First-principles data

We ran DFT-r2SCAN on the titanium cobalt gallium germanide Ti3Co3GaGe2 (space group P-62m, #189) and found that its bulk elastic modulus is 158 GPa.
We ran DFT-r2SCAN on the iridium oxide IrO2 (space group P4_2/mnm, #136) and found that its bulk elastic modulus is 299 GPa.
In the lab, LaF3 (P-3c1) shows a band gap of 9.7 eV. When the lanthanum fluoride LaF3 (space group Fm-3m, #225) is calculated with DD-RSH-CAM with spin-orbit coupling, the calculated energy band gap is 11.06 eV.
When the calcium beryllium phosphide CaBe5P4 (space group P6_3mc, #186) is calculated with DFT-HSE06, the calculated energy band gap is 0.44 eV.
When Ca3RuCu2 (space group Cmcm) is calculated with DFT-r2SCAN, the crystallographic density Dx is 4.05 g/cm3, the signed distance to the hull of all other phases (positive above) is 35 meV/atom, the cohesive energy per atom is 3.43 eV/atom and the total density of states (TDOS) at EF is 0.44 per eV per atom.
We ran r²SCAN+rVV10 on LaAlGeS5 (space group P2_1/c, #14) and found that its crystallographic density Dx is 3.46 g/cm3 and its cohesive energy per atom is 4.76 eV/atom.
When ScOsO4 (space group P21212) is calculated with DFT-HSE06, the average altermagnetic spin splitting (HSE06) is 0.054 eV.
We ran r²SCAN+rVV10 on the (10-13) surface plane of In2TeSe (space group P-6m2, #187) and found that its surface formation energy is 0.52 J m⁻².
When BaSr2Tc3O9 (space group P63/mmc) is calculated with DFT-HSE06, the highest magnetic moment on any atom is 1.57 μ_B and the Js is 0.00 T.
When the (001) surface plane of manganese nickel copper nitride Mn4Ni2Cu2N (space group I4/mmm, #139) is calculated with DFT-r2SCAN, the surface formation energy is 1.50 J m⁻².
We ran DFT-r2SCAN on the (130) surface plane of orthorhombic Mn2B and found that its work function Φ is 4.81 eV.
We ran DFT-r2SCAN on the (110) surface plane of intermetallic Rb2AuBi (space group Cmcm, #63) and found that its surface formation energy is 0.28 J m⁻².
We ran DFT-r2SCAN on the tantalum molybdenum carbide Ta2Mo2C3 (space group R-3m, #166) and found that its rigidity modulus is 160.7 GPa and its modulus of elasticity is 409 GPa.
In experiments on AlF3 (R-3c), the band gap is 11.0 eV (approximate value). When the aluminum fluoride AlF3 (space group R3, #146) is calculated with DFT-r2SCAN, the calculated energy band gap is 7.28 eV.
When the (310) surface plane of Na4SiTe4 (space group P-43m, #215) is calculated with DFT-r2SCAN, the surface formation energy is 0.13 J m⁻².
We ran r²SCAN+rVV10 on the lead sulfide Pb3S (space group Pbcm, #57) and found that its formation energy is -0.31 eV/atom.